First-principles data

MACE-MPA-0 (machine-learned potential) gives orthorhombic HfPt<sub>6</sub>Ag (space group Amm2) a speed of sound (shear waves, polycrystal) of 1.980 km s⁻¹ and a θ<sub>D</sub> from elastic constants of 261.3 K.
DFT-PBEsol predicts that rhombohedral TiScBr<sub>6</sub> (space group R-3) has a speed of sound (shear waves, polycrystal) of 2.188 km s⁻¹ and a θ<sub>D</sub> from elastic constants of 239.6 K.
DFT-PBEsol gives tetragonal Gd<sub>3</sub>Co<sub>2</sub>Zn (space group P4/mmm) (at the lattice parameters of Lu<sub>3</sub>Co<sub>2</sub>Zn) a speed of sound (shear waves, polycrystal) of 1.884 km s⁻¹ and a θ<sub>D</sub> from elastic constants of 241.9 K.